Calculated properties

formula	space group	case	theory	remark	result
TaNbCN	R3m	(11-20) surface, 9.5 Å film	DFT-PBE	-	density of states within about 0.2 eV of the Fermi energy 0.464 states/eV per atom
Co2TiSnO6	R3	-	DFT-PBEsol	doubtful: it includes the strain energy of another functional's geometry	enthalpy of mixing ΔH_mix from the R-3 end members CoTiO3 and CoSnO3 30.81 meV atom⁻¹
Al3Ba3SiGe2	#155	As substituting for Si, 1 in 4	DFT-r2SCAN	-	density of states within about 0.4 eV of the Fermi energy 0.457 states/eV per atom
InS (indium sulfide)	-	P substituting for S in a sheet, 5.56% P	DFT-r2SCAN	-	electron affinity 5.71 eV